Compound, System, Method, Remark, "log10 of the equilibrium fractional coverage by the intact molecule at 250 °C, ignoring reactions"
methylated a-SiO2 (SiOCH model) with 2.8 Si-CH3 and 1.4 OH per nm², "tricarbonyl(trimethylenemethane)ruthenium adsorbed on a full inhibitor layer of (dimethylamino)dimethyl(3,3,3-trifluoropropyl)silane (bound by SiMe2(C2H4CF3)(NMe2) + H* → SiC5H10F3* + C2H7N; 0.7 per nm²), 1.45 nm² cell, gas at 10 Pa", transition-state theory on ωB97M-V//r2SCAN+rVV10, not checked against measurements; one patch of a glass that a learned potential made; the slab may have a lower form; with estimated vibrations, -8.4